Calculated properties

Compound, Space group, System, expt., Functional, Result
(11-20)-oriented rhombohedral Pt2NiAg surface, "R-3m, rhombohedral", film 5.5 angstroms in thickness, -, HSE06 hybrid DFT, theoretical energy gap 0.00 eV
(001)-oriented monoclinic FrVTe2 surface, "C2/c, monoclinic", film 5.6 angstroms in thickness, -, PBEsol+SOC, conduction band minimum below the vacuum level 3.68 eV
LuScS2Br2, -, "Se_Br (next to 2 Lu) in a sheet, site fraction 1/12", -, r2SCAN meta-GGA, conduction band minimum below the vacuum level 6.09 eV
tetragonal Cu3SbSe4, "I-42m, tetragonal", "Re_Sb, site fraction 1/4", -, SevenNet-0 (machine-learned potential), substitution energy 0.66 eV
T′-La2CuO4, I4/mmm, "Se substituting for Cu, 1 in 5", -, DFT (PBEsol), electronic DOS in a window of about ±0.4 eV centered on the Fermi energy 0.197 states/eV per atom
(100)-oriented theta-Al2O3 surface, -, film 17.2 angstroms in thickness, Al2O3 (amorphous): electron affinity = 3 eV, DFT-LDA, conduction band minimum below the vacuum level 2.70 eV
rhombohedral ScCu3Ag2, "R3m, rhombohedral", -, -, r2SCAN meta-GGA, electronic DOS in a window of about ±0.4 eV centered on the Fermi energy 0.522 states/eV per atom
rhombohedral HfZrVTe6, "R3, rhombohedral", -, -, HSE06+D3(BJ), net spin moment 0.17 Bohr magnetons per atom